gas-phase reaction MoOF3 → MoF3 + O by ωB97M-V//PBE0-D3(BJ) (remark: not checked against measurements) -> reaction enthalpy at 298 K 566.0 kJ/mol
cubic RuAl (Pm-3m, cubic), In dopant on an Al site (In_Al) by PBEsol (remark: not checked against measurements) -> formation energy relative to that of In's most stable site (extreme Ru-rich limit, where a native defect costs no energy) 0.00 eV, formation energy relative to that of In's most stable site (extreme Al-rich limit, where a native defect costs no energy) 1.08 eV, formation energy relative to that of In's most stable site (chemical potentials midway between their two extremes) 0.00 eV
gaseous InH2(hmds)⁺, doublet, cation of: (bis(trimethylsilyl)amido)dihydridoindium by ωB97X-D3(BJ) -> Hirshfeld charge on the In atom 0.60 e, Hirshfeld charge on each lone H on the central In -0.09 e, Hirshfeld charge on the bis(trimethylsilyl)amido ligand 0.58 e, Hirshfeld spin population on the In atom 0.02, Hirshfeld spin population on each lone H on the central In 0.01, Hirshfeld spin population on the bis(trimethylsilyl)amido ligand 0.96
the gas-phase dissociative ionization e⁻ + GaF2(OH) → GaF2 + OH⁺ + 2 e⁻ by r2SCAN-D4//ωB97X-D3(BJ) (remark: not checked against measurements) -> thermochemical threshold energy at 0 K 17.05 eV